{"compound": "IrO2", "space_group": "P42/mnm", "system": "rutile-type structure, in shear on (001) along [010], other stresses relaxed", "method": "r²SCAN", "remark": "run without spin, though a magnetic state lies lower at the highest stress", "separation of the iridium–oxygen neighbours most extended by the load when sheared to 17.5% strain [Å]": 2.043, "separation of the iridium–oxygen neighbours most extended by the load when sheared to 21% strain [Å]": 2.056, "separation of the iridium–oxygen neighbours most extended by the load when sheared to 24.5% strain [Å]": 2.069, "separation of the iridium–oxygen neighbours most extended by the load when sheared to 28% strain [Å]": 2.082, "separation of the iridium–oxygen neighbours most extended by the load when sheared to 31.5% strain [Å]": 2.094, "separation of the iridium–oxygen neighbours most extended by the load when sheared to 35% strain [Å]": 2.099}
{"compound": "InGaZnO4", "space_group": "P2/m", "system": "Sn on Ga's site next to a vacancy of Zn, with its cations ordered, net spin 1 μB at charge 0 and 0 μB at charge -1", "method": "HISS", "remark": "one charge is never the lowest (negative U); such values missed their lab check", "ΔE_rel at q = 0, initial geometry q = -1 [eV]": 1.19, "mean number of phonons emitted (Huang–Rhys factor) on relaxing in charge state 0 from the charge -1 geometry": 34, "effective mode energy in charge state 0, one-dimensional 0/-1 configuration coordinate [meV]": 30, "ΔE_rel at q = -1, initial geometry q = 0 [eV]": 1.32, "mean number of phonons emitted (Huang–Rhys factor) on relaxing in charge state -1 from the charge 0 geometry": 34, "effective mode energy in charge state -1, one-dimensional 0/-1 configuration coordinate [meV]": 35}